DFT results

| compound | symmetry | case | functional | result |
|---|---|---|---|---|
| tantalum niobium phosphide TaNb2P3 | Immm, no. 71 | - | PBEsol | density of states within about 0.2 eV of the Fermi level 0.662 states/eV per atom |
| Ga2NP | R3m, no. 160 | pressure: 9 GPa | r2SCAN | density of states within about 0.2 eV of the Fermi level 0.055 states/eV per atom |
| rock-salt VN | Fm-3m | - | LDA (VWN) | density of states within about 0.2 eV of the Fermi level 0.834 states/eV per atom; mean Fermi velocity 4.302 10⁵ m/s |
| YHfCoNi | Pmc21 | - | PBE | density of states within about 0.2 eV of the Fermi level 0.777 states/eV per atom |
| intermetallic Mg2Cd | Cmcm, no. 63 | +2.4% [010] uniaxial strain | LDA | density of states within about 0.2 eV of the Fermi level 0.305 states/eV per atom; energy relative to the unstrained cell 3.451 meV/atom; uniaxial stress, positive in tension 2.104 GPa |
| Zr2NbRu3Si3 | Amm2 | - | PBE | density of states within about 0.2 eV of the Fermi level 0.605 states/eV per atom |
| vanadium tin selenide VSnSe4 | - | atomically thin sheet, -0.75% equibiaxial in-plane strain | PW91 | density of states within about 0.2 eV of the Fermi level 0.529 states/eV per atom; spin polarisation near the Fermi level 68.15 %; largest spin moment on one atom 1.284 μB; energy relative to the unstrained cell 1.034 meV/atom; mean in-plane stress, positive in tension -0.584 N/m |
| intermetallic TiCu | P-6m2, no. 187 | pressure: 2.5 GPa | RPBE | density of states within about 0.2 eV of the Fermi level 1.204 states/eV per atom; mean Fermi velocity 2.685 10⁵ m/s |
| AuNi2 | Immm | - | PBE | density of states within about 0.2 eV of the Fermi level 1.570 states/eV per atom; mean Fermi velocity 2.295 10⁵ m/s; spin polarisation near the Fermi level -74.22 %; largest spin moment on one atom 0.519 μB |
| L12 LuAl3 | - | under biaxial strain of -1% in the (001) plane | r2SCAN | density of states within about 0.2 eV of the Fermi level 0.303 states/eV per atom; energy relative to the unstrained cell 1.973 meV/atom; mean in-plane stress, positive in tension -2.008 GPa |
| Cd4P2Se | P-6m2 | on the lattice of Cd4As2Se | PBEsol | density of states within about 0.2 eV of the Fermi level 0.077 states/eV per atom |
| CoNi2Pd | P2/m | - | PBEsol | density of states within about 0.2 eV of the Fermi level 1.355 states/eV per atom; mean Fermi velocity 2.559 10⁵ m/s; spin polarisation near the Fermi level -78.01 %; largest spin moment on one atom 1.880 μB |